Calculations on a (11-20)-oriented CdClNZn surface [#160] (5.2 Å slab) with PBE+D3 yield an IP of 4.6 eV. With PBEsol, we obtain for a (111)-oriented surface of wolfram (W) (4.6 Å slab) a γ_surf of 3.9 J/m². When W (bcc, Im-3m) is measured, the mean surface energy is 2.8 J/m². Calculations on phosphorus replacing carbon (P_C) (site 4 of 6) in C6NbSi5 [#156] (1 in every 24 substituted) with r2SCAN yield a unit-cell edge length a of 3.141 angstrom, a c-axis lattice parameter of 15.80 angstrom, a mean dopant-site bond length (CN = 4) of 2.155 angstrom and a ΔV/V (per-atom volumes) of 2.448 %. With r2SCAN, we obtain for AlAs2Ga2InN2 [#8] a calculated band gap of 0.0 eV.